Calculated properties

When CaFeF<sub>4</sub> (space group C2/c, monoclinic) is calculated with r2SCAN+U, the c<sub>v</sub> at 298 K is 0.757 J g⁻¹ K⁻¹. When CuAl<sub>2</sub>O<sub>4</sub> (copper aluminate) (space group I4<sub>1</sub>/amd, tetragonal) is calculated with r2SCAN, the c<sub>v</sub> at 298 K is 0.664 J g⁻¹ K⁻¹. When BaTeO<sub>4</sub> (barium tellurate) (space group P2<sub>1</sub>/c, monoclinic) is calculated with r2SCAN, the c<sub>v</sub> at 298 K is 0.348 J g⁻¹ K⁻¹. We ran r2SCAN+U on LaCr3(BO3)4 (space group R32) and found that its c<sub>v</sub> at 298 K is 0.578 J g⁻¹ K⁻¹.